DFT results

Formula  Symmetry  Case  Method  Remark  Result
Cu2SrO2  I41/amd  +1.6% uniaxial strain along [110]  r²SCAN  -  mean transverse strain -0.480 %
Cu2Ca  Imma  -  HSE  doubtful: it includes the strain energy of another functional's geometry  formation energy -0.09 eV/atom
Mg3CdSTe3  R3m  -  B3LYP  -  computed smallest direct gap 2.738 eV; shear modulus (Hill average) 16.45 GPa; Young's modulus (Hill average) 43.16 GPa; elastic constant C11 65.94 GPa; elastic constant C12 28.39 GPa; elastic constant C13 22.82 GPa
ordered In0.2Ga0.8P0.2As0.8  R3m  +1.5% biaxial strain in the (0001) plane, other dimensions held  r²SCAN  without LO-TO splitting  highest zone-center phonon frequency 354 cm-1